Calculated properties

| crystal | space group | functional | result |
|---|---|---|---|
| Ba₃LaO₄ | I4/mmm, tetragonal | r²SCAN | unscreened plasma energy of free electrons 3.27 eV; least unscreened plasma energy over polarisations 2.80 eV; lowest plasmon 1.74 eV; width of clear window above plasmon 2.56 eV; sunlight absorbed by an opaque piece 58 %; daylight through a 10 nm film 93 % |
| Cu₂Au₄Ge | Cmmm, orthorhombic | r²SCAN | unscreened plasma energy of free electrons 5.85 eV; least unscreened plasma energy over polarisations 4.73 eV; plasmonic quality −ε1/ε2 at 633 nm 0.78; sunlight absorbed by an opaque piece 29 %; daylight through a 10 nm film 29 %; width of hyperbolic range 0.00 eV |
| Y₃Ga₄Al₇ | C2/m, monoclinic | r²SCAN | unscreened plasma energy of free electrons 3.74 eV; least unscreened plasma energy over polarisations 3.44 eV; lowest plasmon 14.67 eV; plasmonic quality −ε1/ε2 at 633 nm 0.14; sunlight absorbed by an opaque piece 33 %; daylight through a 10 nm film 14 % |
| Sc₂PdGe₃ | Cm, monoclinic | r²SCAN | unscreened plasma energy of free electrons 3.53 eV; least unscreened plasma energy over polarisations 3.29 eV; lowest plasmon 16.16 eV; sunlight absorbed by an opaque piece 41 %; daylight through a 10 nm film 20 %; width of hyperbolic range 0.00 eV |
| Zr₆NbIn₅ | Cmmm, orthorhombic | r²SCAN | unscreened plasma energy of free electrons 2.62 eV; least unscreened plasma energy over polarisations 2.26 eV; lowest plasmon 14.61 eV; sunlight absorbed by an opaque piece 44 %; daylight through a 10 nm film 21 %; width of hyperbolic range 0.00 eV |
| CaNiRh2Ga4 | R-3m | r²SCAN | unscreened plasma energy of free electrons 4.46 eV; least unscreened plasma energy over polarisations 2.06 eV; lowest plasmon 14.58 eV; plasmonic quality −ε1/ε2 at 633 nm 0.50; sunlight absorbed by an opaque piece 41 %; daylight through a 10 nm film 36 % |
| Ca₂RhCuSn₄ | Amm2, orthorhombic | r²SCAN | unscreened plasma energy of free electrons 4.37 eV; least unscreened plasma energy over polarisations 4.26 eV; lowest plasmon 13.12 eV; sunlight absorbed by an opaque piece 44 %; daylight through a 10 nm film 27 %; width of hyperbolic range 0.00 eV |
| Ca₂IrAl₃ | R3̄m, rhombohedral | r²SCAN | unscreened plasma energy of free electrons 4.64 eV; least unscreened plasma energy over polarisations 4.35 eV; lowest plasmon 14.63 eV; plasmonic quality −ε1/ε2 at 633 nm 0.71; sunlight absorbed by an opaque piece 36 %; daylight through a 10 nm film 38 % |
| Ni₇GaSi₂ | I4/mmm, tetragonal | r²SCAN | unscreened plasma energy of free electrons 3.60 eV; least unscreened plasma energy over polarisations 3.41 eV; lowest plasmon 18.18 eV; plasmonic quality −ε1/ε2 at 633 nm 0.56; sunlight absorbed by an opaque piece 36 %; daylight through a 10 nm film 29 % |
| Sc3OsC4 | C2/m | r²SCAN | unscreened plasma energy of free electrons 2.98 eV; least unscreened plasma energy over polarisations 1.88 eV; lowest plasmon 22.29 eV; sunlight absorbed by an opaque piece 55 %; daylight through a 10 nm film 31 %; width of hyperbolic range 0.17 eV |
| YbCuBi | P6₃mc, hexagonal | r²SCAN | unscreened plasma energy of free electrons 1.79 eV; least unscreened plasma energy over polarisations 1.28 eV; lowest plasmon 12.70 eV; sunlight absorbed by an opaque piece 54 %; daylight through a 10 nm film 23 %; width of hyperbolic range 0.00 eV |
| ScZnSi | P6₃/mmc, hexagonal | r²SCAN | unscreened plasma energy of free electrons 3.02 eV; least unscreened plasma energy over polarisations 2.29 eV; lowest plasmon 15.29 eV; sunlight absorbed by an opaque piece 46 %; daylight through a 10 nm film 23 %; width of hyperbolic range 0.07 eV |
| Sc2HfIr3 | P4/mmm | r²SCAN | unscreened plasma energy of free electrons 5.15 eV; least unscreened plasma energy over polarisations 3.18 eV; lowest plasmon 13.44 eV; plasmonic quality −ε1/ε2 at 633 nm 0.28; sunlight absorbed by an opaque piece 41 %; daylight through a 10 nm film 34 % |
| ordered V₂W₀.₅Mo₂.₅ | P4/mmm, tetragonal | r²SCAN | unscreened plasma energy of free electrons 7.27 eV; least unscreened plasma energy over polarisations 6.78 eV; lowest plasmon 11.11 eV; plasmonic quality −ε1/ε2 at 633 nm 0.06; sunlight absorbed by an opaque piece 34 %; daylight through a 10 nm film 15 % |
| Zr4GaAl | P4/mcc | r²SCAN | unscreened plasma energy of free electrons 3.70 eV; least unscreened plasma energy over polarisations 3.31 eV; lowest plasmon 16.29 eV; sunlight absorbed by an opaque piece 43 %; daylight through a 10 nm film 26 %; width of hyperbolic range 0.00 eV |
| Zr12TiZn3 | P4/mmm | r²SCAN | unscreened plasma energy of free electrons 2.65 eV; least unscreened plasma energy over polarisations 2.47 eV; lowest plasmon 16.45 eV; plasmonic quality −ε1/ε2 at 633 nm 0.32; sunlight absorbed by an opaque piece 36 %; daylight through a 10 nm film 22 % |
| NdAu3Al7 | R-3c | r²SCAN | unscreened plasma energy of free electrons 3.62 eV; least unscreened plasma energy over polarisations 2.34 eV; lowest plasmon 15.25 eV; sunlight absorbed by an opaque piece 42 %; daylight through a 10 nm film 15 %; width of hyperbolic range 0.00 eV |
| C15 EuIr₂ | - | r²SCAN | unscreened plasma energy of free electrons 3.66 eV; lowest plasmon 12.87 eV; plasmonic quality −ε1/ε2 at 633 nm 0.30; sunlight absorbed by an opaque piece 33 %; daylight through a 10 nm film 14 %; mean interband ε2 from 800 to 2500 nm 52 |
| rocksalt InP | Fm3̄m, cubic | r²SCAN | unscreened plasma energy of free electrons 6.16 eV; lowest plasmon 1.41 eV; width of clear window above plasmon 0.36 eV; sunlight absorbed by an opaque piece 43 %; daylight through a 10 nm film 20 %; mean interband ε2 from 800 to 2500 nm 0.74 |
| Ca₂Zn₁₅Al₂ | R3̄m, rhombohedral | r²SCAN | unscreened plasma energy of free electrons 4.60 eV; lowest plasmon 12.11 eV; plasmonic quality −ε1/ε2 at 633 nm 0.18; sunlight absorbed by an opaque piece 29 %; daylight through a 10 nm film 9 %; width of hyperbolic range 0.00 eV |
| Zr₂ZnGa₉ | P4/mmm, tetragonal | r²SCAN | unscreened plasma energy of free electrons 5.97 eV; least unscreened plasma energy over polarisations 5.36 eV; lowest plasmon 14.74 eV; plasmonic quality −ε1/ε2 at 633 nm 0.49; sunlight absorbed by an opaque piece 25 %; daylight through a 10 nm film 12 % |
| TiP | P63/mmc | r²SCAN | unscreened plasma energy of free electrons 2.88 eV; least unscreened plasma energy over polarisations 2.24 eV; lowest plasmon 20.21 eV; plasmonic quality −ε1/ε2 at 633 nm 0.07; sunlight absorbed by an opaque piece 46 %; daylight through a 10 nm film 29 % |
| Sc2SnC | R-3m | r²SCAN | unscreened plasma energy of free electrons 4.76 eV; least unscreened plasma energy over polarisations 1.88 eV; lowest plasmon 13.01 eV; interband onset 0.63 eV; plasmonic quality −ε1/ε2 at 633 nm 0.17; sunlight absorbed by an opaque piece 47 % |
| Ca₂AuGa | Amm2, orthorhombic | r²SCAN | unscreened plasma energy of free electrons 4.58 eV; least unscreened plasma energy over polarisations 3.28 eV; lowest plasmon 11.49 eV; plasmonic quality −ε1/ε2 at 633 nm 0.66; sunlight absorbed by an opaque piece 36 %; daylight through a 10 nm film 45 % |